DFT results

| crystal | symmetry | system | theory | isotropic ¹⁷O hyperfine coupling a [MHz] | axial ¹⁷O hyperfine coupling b (A∥ = a + 2b) [MHz] | quadrupole coupling eQVzz/h of ¹⁷O [MHz] | net spin on the atom (in its Voronoi cell) [electrons] |
|---|---|---|---|---|---|---|---|
| alpha-quartz SiO2 | #154 | Nb_{Si}, charge -1, spin 1, about C2 symmetry, nucleus: O with 2 Si at 1.60 to 1.63 Å, 3.52 Å from the atom with the most spin, mean of 2 alike | PBEsol on HSE06 geometries | -7.28 | -0.33 | -5.06 | 0.017 |